Calculated properties

In experiments on unstrained KTa0.5Nb0.5O3 (alloy), the band gap is 3.6 eV. According to PBEsol, K2TaNbO6 [P4/mmm] (+1% biaxial strain in the (110) plane, other dimensions held) has a calculated E_g of 1.5 eV.

At the PBE level, rock-salt TaC (-2% uniaxial strain along [111]) shows a calculated E_g of 0.0 eV.

At the LDA level, Pb2ZrTiO6 [Amm2] (+1% uniaxial strain along [010]) (remark: doubtful) shows a harmonic average of the effective mass of holes over crystal directions of 0.573 m_e.

At the HSEsol level, CdTiN2 [R-3m] (+1.6% biaxial strain in the (0001) plane) shows a calculated minimum direct band gap of 2.134 eV.

At the HSE06 level, TiSiO4 [Cmmm] (-0.5% biaxial strain in the (001) plane) shows a calculated minimum direct band gap of 2.665 eV.

According to PET-OMAD-S (machine-learned potential), WSe3 [P4/nmm] (remark: doubtful: it relaxed to a cell whose proportions differ from the given one's by over 8%) has a second-order elastic constant C11 of 68.94 GPa, a second-order elastic constant C12 of 56.16 GPa, a second-order elastic constant C13 of 12.11 GPa, a second-order elastic constant C33 of 13.87 GPa and a second-order elastic constant C44 of -1.45 GPa.

At the HSEsol level, a sheet of WMo3O12 (+0.5% uniaxial strain in its plane, at right angles to a shortest lattice vector) shows a calculated E_g of 1.1 eV.

At the PBEsol level, Fe2CoPt3Ni2 [Pmm2] shows an atomic volume of 13 Å³/atom.